First-principles data

MnFePdNi3Pt2 in Amm2, no. 38 | DFT-PBE (remark: doubtful) | energy of mixing from MnFePdNi5 and MnFePdPt5 in the Amm2 structure: -34.02 meV/atom
tantalum niobium nitride (TaNb3N4) in Imm2, no. 44, (100) surface, 7.4 Å thick film | DFT-PBE | work function: 3.96 eV
BP in R3m, no. 160 | DFT (LDA) | calculated widest gap near the Fermi level: 0.792 eV | calculated gap between filled and empty levels: 0.792 eV; vs expt.: BP (adamantine, F-43m): band gap 2.0 eV (300 K)
(11-20)-oriented Al2PAs surface in R3m, no. 160, 9.9 Å thick film | PBE0@PBE | ionization energy: 6.28 eV
hafnium vanadium titanium oxide (HfV2TiO8) in Pmmm, no. 47 | DFT-PBEsol (remark: doubtful) | density of states within about 0.4 eV of the Fermi level: 0.412 states/eV per atom | spin polarisation near the Fermi level: 93.83 %
magnesium titanium tin oxide (Mg2TiSn3O10) in Cm, no. 8 | DFT-PBEsol (remark: doubtful: it includes the strain energy of another functional's geometry) | energy of mixing from MgTi2O5 and MgSn2O5 in the Cmcm structure: 20.29 meV/atom
strontium palladium oxide (Sr2PdO3) in Immm, no. 71, F dopant on an O site (FO) (next to 1 Pd), 1 out of 15 | SevenNet-l3i5 (machine-learned potential) | substitution energy: -1.51 eV
(11-20)-oriented InGaPSb surface in R3m, no. 160, 8.5 Å thick film | DFT-PBEsol | surface energy: 0.58 J/m²
Tl4Al4P4SbAs3 in P3m1 | DFT-PBEsol | volume: 25.5 Å³ per atom
(11-20)-oriented SnSi2CGe2 surface in P3m1, no. 156, 7.6 Å thick film | DFT-r2SCAN | electron affinity: 4.68 eV
Hf2Ti3CN4 in R3m, neutral N interstitial, 40-atom cell, from the pure elements | TPSS (remark: doubtful: it includes the strain energy of another functional's geometry) | formation energy: 4.10 eV
FePt4Ni3 intermetallic in P-4m2, no. 115, neutral Fe-site vacancy (VFe), 32-atom supercell | DFT (LDA) | mean outward shift of the defect site's first shell of neighbours: -0.018 Å | largest shift of a host atom: 0.035 Å